Computed values

Task: estimate the DFT-r2SCAN result for the (111) surface of MgCuSn [F-43m] (remark: on the Mg side of (111), N next to Cu and Mg, H to Cu).
Answer: energy of NH3's fragments side by side in r2SCAN -1.35 eV